clean molybdenum (110) surface, reaction EtSH → SEt* + H* (by S-H scission; EtSH = ethanethiol), 1.12 nm² supercell by r²SCAN+rVV10 → dTS(S–H) of the bond cleaved in the reaction 1.41 angstrom, lower bound on the imaginary frequency of the transition state 71 cm-1
bare Ir(111), reaction BuSH → SBu* + H* (by S-H scission; BuSH = butanethiol), 1.02 nm² cell by r²SCAN+rVV10 → dTS(S–H) of the bond cleaved in the reaction 1.67 angstrom, lower bound on the imaginary frequency of the transition state 673 cm-1, zero-point vibrational energy (ZPVE) correction to the transition-state energy vs separated reactants -0.15 eV